1. an O vacancy near the interface of amorphous ZrO2 on amorphous Al2O3, 0.3 Å into the amorphous Al2O3 from interface 2, at a site bonded to 1 Al + 2 Zr, Fermi level at the VBM of amorphous ZrO2, against O2 molecules: HSE06 (remark: one site in one model; the defect moves or rebonds away from this site; not converged with the cell's size; a lower structure may be missing; not checked against measurements) formation energy (charge +2) -3.10 eV
2. aqueous-phase ligand substitution step [Zn(H2O)6]²⁺ + N2H4 ⇄ [Zn(N2H4)(H2O)5]²⁺ + H2O, ligand, in any protonation state: hydrazine: ωB97M-V/SMD//B3LYP-D4 with 12 explicit outer waters plus a DLPNO-CCSD(T) correction found without them (remark: the same calculation in ωB97M-V/SMD missed its lab check; the method's mean absolute error on like measurements is 2.3 log units) log10 of the binding constant at 25 °C 1.2
3. amorphous oxide of In and Zn in the atomic ratio 2:1, In atom (bonded to 6 O and 1 H; to 6 O without the defect; 2.10 Å from the defect) at interstitial H (charge -1; as H on metal; nearest metals In at 1.8 Å, In at 2.1 Å, In at 2.7 Å, Zn at 3.1 Å and Zn at 3.4 Å): HSE06 on r2SCAN geometries (remark: such values missed their lab check, which had only other elements; a learned potential made the glass; usually not the lowest form at this charge) quadrupole coupling C_Q of ¹¹⁵In 171 MHz
4. bare Al(111), surface Al atom (bonded to 9 Al, and to Hf of the adsorbate; 0.1 Å below the adsorbate-free surface's top heavy atom; one of 3 alike) beside the adsorbed product of the step Hf(NMe2)4 → Hf(NMe2)3* + NMe2*, coverage 0.91 per nm²: PBEsol ΔSCF on r2SCAN+rVV10 geometries (remark: its lab check passed, but had no case like this; the product may have lower forms) core-level Al 2p3/2 binding energy (from the Fermi level, calibrated to one measured line) 72.45 eV, core-level Al 2p3/2 binding-energy shift (relative to the substrate's own line) -0.19 eV
5. zinc-blende gallium phosphide (space group F-43m, No. 216), fluorine at an interstitial site, charge -1, defect conc. 1E20 cm-3, w/o free-carrier scattering: PBEsol (partly with r2SCAN force constants) + T-matrix and Boltzmann transport (remark: the same calculation in r2SCAN missed its lab check on dopants that give free carriers; the defect's scattering is probably a little low) reduction of the lattice thermal conductivity at 300 K 51 %, added thermal resistivity at 300 K 11 m K/kW
6. monoclinic hafnium oxide (space group P21/c, No. 14), nitrogen on the oxygen site next to silicon on the hafnium site, charge +3, on the O site with 3 Hf at 2.04 to 2.14 Å, atom: Hf with 6 O at 2.02 to 2.20 Å and 1 N at 2.55 Å, 2.2 Å from the defect: r2SCAN ΔSCF (remark: such values missed their lab check, which had only other elements; the frozen core may make Hf's shifts 10 to 20% too large) core-level Hf 4f binding-energy shift (relative to the perfect crystal) 0.75 eV, initial-state part of the Hf 4f shift (relative to the perfect crystal) 0.79 eV, final-state (screening) part of the Hf 4f shift (relative to the perfect crystal) -0.04 eV
7. the Cu vacancy on fcc Cu(110), in a larger cell of 160 sites, ideal cut: r2SCAN (remark: this method missed its lab check on pure metals' adatoms) migration barrier (along [-110]) 0.63 eV, migration barrier (across [-110]) 0.84 eV
8. NH3 oxidative addition at Rh(Me-amd)(CO) forming RhH(Me-amd)(NH2)(CO) in the gas phase, Me-amd: N,N'-dimethylacetamidinate: ωB97X-D3(BJ) activation entropy at 298 K and 1 bar (from separated reactants, singlet path) -154.3 J/(mol K), zero-point contribution to the activation enthalpy (from separated reactants, singlet path) -3.0 kJ/mol
9. vacancy-compensated Zn-doped wurtzite GaN (Zn on 6.25% of cation sites, vacancies on 2.08% of N sites), fully relaxed, single Ga45Zn3N47 SQS: PBEsol (remark: not checked against measurements) longitudinal sound speed along c at open circuit 7.72 km/s
10. IrLaSi (space group P213, No. 198), r²SCAN geometry: PBEsol mean Fermi velocity 4.01 ×10⁵ m/s
11. gaseous Ge(GeH3)Cl3, name: trichloro(germyl)germane: binary-encounter-Bethe (BEB) theory on Hartree-Fock orbitals with an ωB97M-V threshold (remark: not checked against measurements) total electron-impact ionization cross section at 12 eV 0.216 Å², total electron-impact ionization cross section at 15 eV 1.80 Å², total electron-impact ionization cross section at 20 eV 5.98 Å², total electron-impact ionization cross section at 30 eV 11.5 Å², total electron-impact ionization cross section at 50 eV 15.6 Å², total electron-impact ionization cross section at 70 eV 16.1 Å²
12. monoclinic (P21/c) HfO2 with Pr on 12.5% of the cation sites and compensating vacancies on 3.12% of the O sites, stress-free, one quasi-random Hf28Pr4O62 cell: r2SCAN+rVV10 (remark: not checked against measurements) Hill bulk modulus 182 GPa, Hill shear modulus 88 GPa
13. perovskite-type CaTiO3 in which lanthanum replaces 1 of the calcium atoms and aluminum replaces 1 of the titanium atoms in 8 formula units, SQS, no configurational averaging, zero stress, space group: P1, pseudocubic axes: a ≤ b ≤ c: PBEsol (remark: not checked against measurements; the cell is polar, so this may be a frozen ferroelectric's response; includes local shifts around the defects) ionic polarization from formal charges 3.1 μC/cm²
14. amorphous oxide with a metal composition of In:Ga:Zn = 4:2:3, O atom (bonded to 3 In; 3.18 Å from the defect) at an O vacancy (charge 0; the missing O was bonded to 3 In and 1 Zn; nearest metals Zn at 1.8 Å, In at 2.1 Å, In at 2.6 Å, In at 2.7 Å and Ga at 3.1 Å): r2SCAN (remark: such values missed their lab check; a learned potential made the glass) quadrupole coupling C_Q of ¹⁷O 5.22 MHz, field-gradient asymmetry η 0.58
15. alpha-quartz silica, carbon on the silicon site next to tin on the silicon site, charge state 0: r2SCAN Bader charge of Si (one atom 3.2 Å from the defect's centre) 3.23 e, Bader charge of Si (one atom 3.5 Å from the defect's centre) 3.23 e, Bader charge of Si (one atom 3.7 Å from the defect's centre) 3.22 e, Bader charge of Si (one atom 3.8 Å from the defect's centre) 3.23 e, Bader charge of Si (one atom 4.0 Å from the defect's centre) 3.22 e, Bader charge of O (one atom 4.1 Å from the defect's centre) -1.61 e
16. vapor-phase ligand metathesis of Nb(CH3)3Cl2 with Al(CH3)3 giving Nb(CH3)4Cl and Al(CH3)2Cl: ωB97X-D3(BJ) reaction entropy at 298 K and 1 bar -6.7 J/(mol K), zero-point contribution to the reaction enthalpy 4.3 kJ/mol